Simulation summary

Ga2AlBN4 [R3m] by PET-OMAD-S (machine-learned potential) (remark: without LO-TO splitting) -> ω_max(Γ) 1109 cm⁻¹
Al1 Fe1 Hf1 Ir1 [F-43m], keeping the HfFeIrIn lattice by r²SCAN (remark: doubtful: the run may have ended in a false, metastable or unconverged electronic or spin state; without LO-TO splitting) -> ω_max(Γ) 225 cm⁻¹